| Compound | Symmetry | Case | Functional | Remark | Result |
|---|---|---|---|---|---|
| am-InGaZnO4 | - | Ga atom (with a share of the trapped electrons; neighbours O at 1.92, 1.96 and 1.97 Å; nearest metal Zn at 2.46 Å; 2.87 Å from the defect) at an O vacancy holding one H (charge -1; as H on metal; the missing O was bonded to 1 In, 2 Ga and 1 Zn; nearest metals Zn at 1.8 Å, Ga at 2.2 Å, Ga at 2.4 Å, In at 2.5 Å and Ga at 2.9 Å) | LAK on r2SCAN geometries | such values missed their lab check; a learned potential made the glass; it may ionize in a larger cell; metals trap two of the electrons, and in HSE06 such forms are almost never as stable as charge +1; includes a lasting rearrangement of the glass | quadrupole coupling C_Q of ⁷¹Ga -26.7 MHz; field-gradient asymmetry η 0.70 |
| layer of B adatoms on the (10-15) surface of Ru | - | slab cell with a surface area of 1.35 nm² | optB88-vdW//rev-vdW-DF2 | the surface itself rearranges; may be far too high, as forms that rebuild the surface were set aside | mean formation energy per adsorbate (17.7 per nm², against BH3(g) and H2(g)) -1.32 eV; mean formation energy per adsorbate (20.7 per nm², against BH3(g) and H2(g)) -1.26 eV |
| amorphous In-Ga oxide (In:Ga = 1:5) | - | In atom (bonded to 6 O at 2.05 to 2.54 Å), defect-free, quenched sample 2 | r²SCAN | such values missed their lab check, which had only other elements; a learned potential made the glass | quadrupole coupling C_Q of ¹¹⁵In -251 MHz; field-gradient asymmetry η 0.21 |
| I-substituted TaSi2(10-12) (Si-terminated, one Si → I, site depth 4.2 Å) | - | - | r2SCAN+rVV10 on rescaled rev-vdW-DF2 geometries | the same calculation in rev-vdW-DF2 missed its lab check on pure metals | substitution energy (I taken from gaseous HI minus ½ H2, Si returned to solid Si) 3.99 eV |
| Si | Fd-3m, No. 227 | ordered alloy with C substituting for 1 of 32 Si atoms, electrically neutral I-43m cell of Si31C, tensile test along [111], fully relaxed apart from the imposed strain | r²SCAN | - | true tensile stress (at 12.8% tensile strain) 19.3 GPa |
| the gas-phase reaction SbI2 → SbI + I | - | - | a collision-limit estimate on ωB97M-V//PBE0-D3(BJ) | not checked against measurements | log10 of an upper bound on the high-pressure rate constant in s⁻¹ (200 °C) -5.4; log10 of an upper bound on the high-pressure rate constant in s⁻¹ (300 °C) -1.8; log10 of an upper bound on the high-pressure rate constant in s⁻¹ (400 °C) 0.8 |
| amorphous SiO2 with 4.1 OH per nm² | - | reaction O-H* + HfCl4 → O-HfCl3* + HCl at a full inhibitor layer of butylphosphonic acid (bound by BuPO3H2 + OH* → PC4H10O3* + H2O; 3.4 per nm²), less one molecule per cell,, 1.45 nm² cell, gas at 10 Pa | transition-state theory on HSE06-D3(BJ)//r2SCAN+rVV10 | not checked against measurements; one patch of a glass that a learned potential made; the slab has a lower form; with estimated vibrations | log10 of the rate constant of the reaction from the adsorbed state in s⁻¹ (250 °C) 1.4 |
| reactant complex of the gas-phase ligand exchange Rh(C2H4)2(acac) + Al(CH3)3 → Rh(C2H4)2(CH3) + Al(acac)(CH3)2 | - | singlet; acac: acetylacetonate | PBE0-D3(BJ)//ωB97X-D3(BJ) | not checked against measurements | enthalpy at 298 K relative to the separated reactants -61.0 kJ/mol |
| the gas-phase reaction SnMe3(OCH2CF3) → SnMe3 + OCH2CF3 | - | - | CCSD(T)//PBE0-D3(BJ) | not checked against measurements | bond dissociation enthalpy at 298 K 375.2 kJ/mol |
| the aqueous equilibrium [Ni(NO3)2(H2O)4] + NO3⁻ ⇌ [Ni(NO3)3(H2O)3]⁻ + H2O | - | ligand, in any protonation state: nitrate | ωB97M-V/C-PCM//B3LYP-D4 with no outer waters | the same calculation in ωB97M-V/SMD missed its lab check | log10 of the binding constant at 25 °C 1.0 |
| unsupported (101) nanosheet comprising 8 cationic layers of orthorhombic Pca21-Hf0.5Zr0.5O2 | - | polar axis c, Hf and Zr in alternate planes, with 1 × (O²⁻ added on the positive face and O²⁻ taken off on the negative face) per 37 Å² cell | r2SCAN+rVV10 | not checked against measurements; it may have no barrier to the lower form; only metastable | mean cation Bader charge in cation layer 7 (counted from the polarization's positive face) 2.65 e; mean cation Bader charge in cation layer 8 (counted from the polarization's positive face) 2.58 e |
| monoclinic ZrO2 | P21/c | Cr on Zr's site, net spin 2 μB at charge 0 and 3 μB at charge -1 | DD-r2SCAN | such values missed their lab check | relaxation energy (charge 0, from the geometry of charge -1) 1.11 eV; Huang Rhys factor (charge 0, from the geometry of charge -1) 21; effective phonon energy (charge 0, along the 0/-1 configuration coordinate) 46 meV; relaxation energy (charge -1, from the geometry of charge 0) 1.34 eV; Huang Rhys factor (charge -1, from the geometry of charge 0) 27; effective phonon energy (charge -1, along the 0/-1 configuration coordinate) 44 meV |
| free pair of neutral selenium and strontium atoms | - | lowest-energy electronic solution found, head-on encounter, energy as E_CM | scalar-relativistic MP2 | not checked against measurements | distance of closest approach (at 1 eV) 1.990 Å; distance of closest approach (at 3 eV) 1.902 Å; distance of closest approach (at 10 eV) 1.711 Å; distance of closest approach (at 100 eV) 1.134 Å; distance of closest approach (at 300 eV) 0.861 Å; distance of closest approach (at 1000 eV) 0.621 Å |
| amorphous Al2O3 on β-Ga2O3(-201) | - | Ga atom (bonded to 5 O at 1.88 to 2.08 Å; 0.4 Å into the β-Ga2O3 from the interface) in a stack | HSE | one small model of the interface; the glass has partly ordered | intrinsic-atomic-orbital (IAO) charge of Ga (ground state) 1.13 e |
| amorphous 3:2:1 indium-gallium-zinc oxide | - | O atom (bonded to 2 In, 1 Ga and 1 Zn; 3.63 Å from the defect) at interstitial H (charge -1; as H on metal; nearest metals Ga at 1.8 Å, In at 2.0 Å, Zn at 2.4 Å, In at 2.5 Å and Ga at 2.8 Å) | LAK on r2SCAN geometries | such values missed their lab check; a learned potential made the glass; usually not the lowest form at this charge; includes a lasting rearrangement of the glass; the sign means little, as η is near 1 | quadrupole coupling C_Q of ¹⁷O 1.68 MHz |
| monoclinic (P21/c) HfO2 with Zr on 50% of cation sites, the dopants filling adjacent cation planes in turn, normal to the polar phase's b axis | - | no external stress, supercell composition Hf16Zr16O64 | HSE | not checked against measurements | mean optical permittivity 4.39 |
| carbon-doped oxide (SiCOH) with two CH3 for every three Si (amorphous Si27C18O45H54 model) | - | one CH4 molecule, min.-energy site, 1 cell, d(center–nearest atom) = 1.04 Å in pristine glass, min. contact d(H···H) = 2.46 Å | r2SCAN+rVV10 | not checked against measurements; the glass is a bond-switching model | solution energy (from the free gas, negative if bound) -0.26 eV; zero-point correction to the solution energy 0.05 eV |
| bare Cu2O(111) | - | ordered monolayer of the sulfonic acid C4H10O3S (R-SO3H → RSO3* + H*, R = butyl, H* on a surface anion), 3.23 molecules per nm², 1 per cell | rev-vdW-DF2 | not checked against measurements; a non-stoichiometric surface may be more stable; includes a rearrangement of the surface | reaction energy per molecule (from the uncoated surface and the gas, negative if favourable) -2.33 eV; reaction energy per area (from the uncoated surface and the gas, negative if favourable) -7.5 eV/nm² |
| clean RuAl(110) | - | surface Al atom (bonded to 6 Ru and 4 Al, and to Ta of the adsorbate; level with the adsorbate-free surface's top heavy atom) beside intact adsorbed TaF5, surface coverage 1.00 nm⁻² | r2SCAN on r2SCAN+rVV10 geometries | - | Bader charge of Al (ground state) 1.79 e; Bader charge of Al (with the core hole, counting its charge) 0.33 e |
| monoclinic HfO2 | - | O-site C paired with Hf-site Y, charge +3, at a 3-fold site of O, C1 symmetry, atom: the defect's C, with 2 O, 1 Hf and 1 Y as neighbours | r²SCAN | - | single-atom (Einstein) wavenumber (stiffest axis, with all other atoms held) 1148 cm-1; single-atom (Einstein) wavenumber (middle axis, with all other atoms held) 1018 cm-1; single-atom (Einstein) wavenumber (softest axis, with all other atoms held) 330 cm-1 |
| InP | - | interstitial H diffusion, path: the lowest for long-range travel, charge +1 | GGA-PBEsol | - | migration barrier 0.69 eV |
| WSi2 | I4/mmm | C11b structure, in compression along [110], other stresses relaxed | r²SCAN | - | distance between the Si-Si neighbours that the load stretches most (at 0% compressive strain) 2.576 Å; distance between the Si-Si neighbours that the load stretches most (at 0.8% compressive strain) 2.581 Å; distance between the Si-Si neighbours that the load stretches most (at 2% compressive strain) 2.589 Å; distance between the Si-Si neighbours that the load stretches most (at 4% compressive strain) 2.605 Å; distance between the Si-Si neighbours that the load stretches most (at 6% compressive strain) 2.625 Å; distance between the Si-Si neighbours that the load stretches most (at 8% compressive strain) 2.650 Å |
| 4H-SiC | P63mc, No. 186 | Si-site Ni, 4H polytype, charge -1, spin 3/2, on the hexagonal site of Si, about C3v symmetry, nucleus: Ni with 4 C at 1.97 to 1.99 Å, part of the defect and with the most spin | HSE | transition-metal guests' couplings missed their lab check; much of the isotropic part may be the PAW potential's error; the orbital term is left out, and may be large | principal ⁶¹Ni hyperfine value (smallest in size) 38.9 MHz; principal ⁶¹Ni hyperfine value (middle in size) 38.9 MHz; principal ⁶¹Ni hyperfine value (largest in size) 39.4 MHz; core-polarization part of the isotropic ⁶¹Ni hyperfine coupling 47.7 MHz |
| conversion of hexafluoroacetylacetonate and CH3CH2OH to hexafluoroacetylacetone (enol) and CH3CH2O on copper (111) (all species adsorbed) | - | Hhfac: hexafluoroacetylacetone (enol), hfac: hexafluoroacetylacetonate | harmonic transition-state theory on optB88-vdW//rev-vdW-DF2 | the same calculation in rev-vdW-DF2 missed its lab check on barriers | log10 of the backward rate constant in s⁻¹ (300 °C, per site at unit coverages) 10.3 |